Computed values

r2SCAN gives Ga-doped Σ9 (221)[1-10] symmetric tilt grain boundary of fcc Al (X_Al substitutional at the GB, distance to GB plane 1.8 Å, one X atom per 0.96 nm²) (remark: this method missed its lab check) a segregation energy from a substitutional site in bulk Al (negative if bound) of -0.09 eV.

r2SCAN gives a Zn atom (bonded to 5 O; 3.31 Å from the defect) at an O vacancy holding one H (charge +1; as H on metal; the missing O was bonded to 2 Ga and 1 Zn; nearest metals Ga at 1.9 Å, Zn at 2.4 Å, Ga at 2.9 Å, Ga at 3.0 Å and In at 3.5 Å) in amorphous InGaZnO4 (remark: such values missed their lab check; a learned potential made the glass; the sign means little, as η is near 1) a quadrupole coupling C_Q of ⁶⁷Zn of -9.8 MHz and a field-gradient asymmetry η of 0.93.